HSEsol run on NaBaSrO6I [F-43m] finished: volume = 13.5 Å³/atom
DFT-LDA run on Ir6NbTi5 [No. 71], (010) face, 10.5 Å film (remark: doubtful: it includes the strain energy of another functional's geometry) finished: surface energy = 3.62 J/m2
PET-OMAD-S (machine-learned potential) run on Au2CuTa [No. 99] finished: bulk modulus = 173 GPa
DFT (PBEsol) run on Hf2Ir5Ta [No. 55] finished: density of states within about 0.4 eV of the Fermi level = 0.482 states/eV per atom, energy of mixing from Hf3Ir5 and Ta3Ir5 in the Pbam structure = -13.51 meV/atom
DFT (r2SCAN) run on BaPPd2Sb [No. 139], neutral palladium-site vacancy (next to 4 Sb), 30-atom cell, from the pure elements finished: formation energy = 1.06 eV
DFT (r2SCAN) run on GeSi3Ti2 [No. 25], (110) face, 4.5 Å film finished: theoretical band gap = 0.00 eV
SevenNet-0 (machine-learned potential) run on F5KRb4 [No. 87] finished: lowest optical phonon at the zone centre (negative if imaginary) = 70.50 cm⁻¹
EAM (force field) run on Al5Pd2Zr [No. 139] (remark: doubtful: it relaxed to a cell whose proportions differ from the given one's by over 8%) finished: lowest optical phonon at the zone centre (negative if imaginary) = 76.62 cm⁻¹
HSE06+D3 run on Al3Ga3In2S4Te4 [No. 8] finished: density = 4.389 g/cm³, mean distance to the nearest neighbour = 2.501 Å, lattice constant a = 34.22 Å, lattice constant b = 3.881 Å, lattice constant c = 6.732 Å, β of the conventional cell = 101.3 °
DFT (r2SCAN) run on CdZn3Sn2O8 [R-3m], neutral Sn vacancy, 28-atom cell finished: net spin moment of the cell = 4 μB, largest spin moment on one atom = 0.771 μB
optB88-vdW run on Hf3S2Se3Te [Cm], neutral Te interstitial, 27-atom cell finished: theoretical widest gap near the Fermi level = 0.478 eV, theoretical gap between filled and empty levels = 0.478 eV
DFT (PBEsol) run on L10 NiPt, arsenic substitutional on nickel, 12.5% As finished: lattice constant a = 2.720 Å, lattice constant c = 3.538 Å, mean distance from the doped site to its 12 nearest neighbours = 2.674 Å, change in volume per atom = 1.895 %
hybrid DFT (HSE06) run on ZrTe [P-6m2], Ca substituting for Zr, 25% Ca finished: density of states within about 0.4 eV of the Fermi level = 0.539 states/eV per atom
DFT (PBEsol) run on GaInTe2 [No. 140] finished: lattice constant a = 8.264 Å, lattice constant c = 6.678 Å, density = 6.405 g/cm³, mean distance to the nearest neighbour = 2.826 Å, shortest distance between two atoms = 2.655 Å
DFT (PBEsol) run on Al4Co2TaTi [No. 99], vanadium substitutional on tantalum, 1 in 4 finished: density of states within about 0.4 eV of the Fermi level = 0.722 states/eV per atom
PET-MAD-S 1.6 (machine-learned potential) run on Ag2ClBr [I-42d], (110) surface, 10.6 Å film finished: surface energy = 0.08 J/m2
DFT (r2SCAN) run on Al3AsSb2 [No. 186] finished: hole mass (harmonic mean over directions) = 0.258 m_e
DFT (PBEsol) run on FeRhTi4 [No. 123], (101) face, 5.7 Å film finished: density of states within about 0.2 eV of the Fermi level = 1.047 states/eV per atom
hybrid DFT (HSE06) run on Mo5N6W [No. 155] finished: density of states within about 0.4 eV of the Fermi level = 0.444 states/eV per atom
DFT (PBEsol) run on RuRhAl12 [Amm2], neutral Rh vacancy, 56-atom cell, from the pure elements finished: formation energy = 3.55 eV
DFT (PBEsol) run on Fe3Pd3PtNi2 [Cm] finished: density of states within about 0.4 eV of the Fermi level = 0.921 states/eV per atom, spin polarisation near the Fermi level = -49.11 %, largest spin moment on one atom = 3.019 μB, energy of mixing from Fe3Pt4Ni2 and Fe3Pd4Ni2 in the C2/m structure = 1.349 meV/atom
N12 run on Ge3Mo5Si3Ti5 [No. 8], zirconium substitutional on titanium (next to 2 Ge, 2 Mo, 3 Si and 4 Ti), 1 in 10 finished: density of states within about 0.4 eV of the Fermi level = 0.615 states/eV per atom
DFT-LDA run on AsN3O2Si4 [No. 1] finished: volume = 13.2 Å³/atom
r2SCAN+D3(BJ) run on PtS4Ti [No. 164], aluminum substitutional on platinum, 1 in 6 finished: lattice constant a = 3.475 Å, lattice constant c = 21.55 Å, mean distance from the doped site to its 6 nearest neighbours = 2.388 Å, change in volume per atom = -1.944 %